Calculated properties

Within DFT (PBEsol), rhombohedral HfAl₂BaO₆ (space group R32) is found to have a volume of 10.7 A^3/atom.

Mg2Nb2O7 (space group C2/m) was studied in hybrid DFT (HSE06), where its onset energy of strong light absorption (abs. coeff. 10/μm) equals 5.542 eV, its reflectivity at 589 nm equals 9.877 %, its RI at 589 nm equals 1.917, its extinction coefficient k at 589 nm equals 0.000, its RI at 193 nm equals 2.322 and its extinction coefficient k at 193 nm equals 0.689.